SevenNet-0 (machine-learned potential) gives orthorhombic ordered Mg₀.₅Zn₁.₅OS [Pmm2, orthorhombic] (remark: doubtful: the cell and its end members may not have kept one structure) an energy of mixing from Mg2OS and Zn2OS in the Pmmn structure of -40.50 meV/atom. r²SCAN predicts that beta-YAl3 [R-3m] has a phonon-limited resistivity at 300 K of 19.1 μΩ cm.